- monoclinic hafnium oxide, interstitial Co atom, net spin 0 μB at charge -1 and 1 μB at charge -2: DFT-r2SCAN (remark: one charge is never the lowest (negative U); one charge would lose its carrier to a band) mass-weighted displacement ΔQ between the charge states (-1/-2) 6.94 amu^½ Å, largest displacement of an atom between the charge states (-1/-2) 0.88 Å